{"compound": "Co1 In8 Tm2", "space_group": "P4/mmm", "method": "r²SCAN", "Co-site Vzz [×10²¹ V/m²]": 0.78, "(Vxx − Vyy)/Vzz at the Co site": 0.14, "Co NQCC (absolute value) [MHz]": 7.94, "position of the highest-frequency peak in the cobalt NQR spectrum [MHz]": 1.70}
{"compound": "Ca1 O6 Pt1 Te1", "space_group": "P312", "method": "r²SCAN", "O-site Vzz [×10²¹ V/m²]": -13.4, "(Vxx − Vyy)/Vzz at the O site": 0.60, "O NQCC (absolute value) [MHz]": 8.32, "position of the highest-frequency peak in the oxygen NQR spectrum [MHz]": 2.35}
{"compound": "Mn5 Ru1 V6", "space_group": "Immm", "method": "r²SCAN", "Ru-site Vzz [×10²¹ V/m²]": 0.35, "(Vxx − Vyy)/Vzz at the Ru site": 0.84, "Ru NQCC (absolute value) [MHz]": 3.91, "position of the highest-frequency peak in the ruthenium NQR spectrum [MHz]": 1.06}
{"compound": "LiSr3Be3(BO3)3F4", "space_group": "R3m", "method": "r²SCAN", "Li-site Vzz [×10²¹ V/m²]": 0.153, "(Vxx − Vyy)/Vzz at the Li site": 0.00, "Li NQCC (absolute value) [MHz]": 0.148, "position of the highest-frequency peak in the lithium NQR spectrum [MHz]": 0.074, "Sr-site Vzz [×10²¹ V/m²]": -2.61, "(Vxx − Vyy)/Vzz at the Sr site": 0.38}